ordered W0.5Mo0.5O2 (space group P-6m2, no. 187) by rev-vdW-DF2 -> mean electron effective mass 0.65 m_e
Hf3SiO8 (space group Immm, no. 71), under biaxial strain of -0.75% in the (100) plane by DFT (PBEsol) -> mean electron effective mass 0.83 m_e
Ga4AlP5 (space group Imm2), -3.6% biaxial strain in the (001) plane, other dimensions held by revPBE+D3(BJ) (remark: doubtful: differences from other cells or methods may come from unequal k-meshes, smearings or other settings) -> mean electron effective mass 0.32 m_e
BaZrO2Cl2 (space group P4mm, no. 99) by DFT (PBEsol) -> mean electron effective mass 0.72 m_e